DFT results

When a nanosheet of FeSe is calculated with DFT-LDA (remark: doubtful), the work function is 4.50 eV.

When a nanosheet of ZrSnSe4 (under an in-plane biaxial strain of +1.5%) is calculated with GGA-PBE, the work function is 5.99 eV.

When a sheet of YCI is calculated with rSCAN, the work function is 4.51 eV.

When a nanosheet of TaSe2 (at the lattice parameters of TaS2) is calculated with GGA-PBEsol, the work function is 4.75 eV.

When a sheet of PdTa2S4Se2 is calculated with GGA-PBE, the work function is 5.49 eV.

We ran GGA-PBE on a nanosheet of NbWS2Se2 (under an in-plane biaxial strain of +3%) (remark: doubtful) and found that its work function is 5.83 eV.

We ran GGA-PBEsol on a nanosheet of TaNbS2Se2 (+1% uniaxial strain along the shortest lattice vector) and found that its work function is 5.02 eV.

When a nanosheet of TaWS3Se (uniaxial strain ε_yy = -1%, y in-plane and ⊥ shortest lattice vector) is calculated with GGA-PBEsol (remark: doubtful), the work function is 5.64 eV.

When a sheet of ScInNb2S4Se4 is calculated with PW91, the work function is 5.62 eV.

We ran GGA-PBE on a sheet of SnSSe (on the lattice of WSSe) (remark: doubtful) and found that its work function is 5.66 eV.

We ran GGA-PBE on a nanosheet of MnSiS3 (remark: doubtful) and found that its work function is 4.55 eV.

When a nanosheet of Hf2Te3Se is calculated with DFT-LDA, the work function is 5.05 eV.

We ran HSEsol on a nanosheet of CuO (at the lattice parameters of SnO) (remark: doubtful: this k-mesh is coarse for a metal) and found that its work function is 4.76 eV.

When a nanosheet of MoVS4 is calculated with optB86b-vdW, the work function is 6.10 eV.

When a nanosheet of Hf2MoSnS8 is calculated with GGA-PBEsol, the work function is 5.86 eV.

When a nanosheet of TaTe2 (at the lattice parameters of PtTe2) is calculated with WC, the work function is 4.65 eV.

When a nanosheet of TaNb2Te6 is calculated with GGA-PBEsol, the work function is 4.72 eV.

We ran GGA-PBEsol on a nanosheet of NbSe2 and found that its work function is 5.62 eV.

When a nanosheet of Mn2SeTe is calculated with DFT-LDA (remark: doubtful), the work function is 4.68 eV.

We ran GGA-PBEsol on a nanosheet of GeSc2Te4 (remark: doubtful) and found that its work function is 4.98 eV.

When a nanosheet of TiSe2 is calculated with r2SCAN+rVV10, the work function is 5.42 eV.

We ran DFT-LDA on a nanosheet of ZrSnTe4 and found that its work function is 5.40 eV.

We ran RPBE on a sheet of SnMoSe4 (+0.8% uniaxial strain in its plane, at right angles to a shortest lattice vector) and found that its work function is 5.20 eV.

When a nanosheet of RuPd4AlI2 is calculated with rSCAN, the work function is 5.06 eV.

We ran GGA-PBEsol on a nanosheet of WNbTe4 and found that its work function is 4.80 eV.

We ran rVV10 on a nanosheet of NbWS2Te2 (under an in-plane biaxial strain of -1%) (remark: doubtful) and found that its work function is 4.85 eV.

We ran DFT-LDA on a nanosheet of Hf3TiSe4Te4 (remark: doubtful) and found that its work function is 5.12 eV.

We ran GGA-PBEsol on a nanosheet of TaWSe4 (uniaxial strain ε_yy = +0.5%, y in-plane and ⊥ shortest lattice vector) and found that its work function is 5.37 eV.

We ran DFT-LDA on a nanosheet of Sn4S5Te2Se (remark: doubtful) and found that its work function is 5.14 eV.

When a nanosheet of AlNbSe2Te2 is calculated with optB88-vdW, the work function is 5.11 eV.

When a nanosheet of VSnS4 (uniaxial strain ε_yy = +1%, y in-plane and ⊥ shortest lattice vector) is calculated with GGA-PBE, the work function is 5.93 eV.

When a nanosheet of HfSnSeSTe2 is calculated with GGA-PBEsol (remark: doubtful), the work function is 5.45 eV.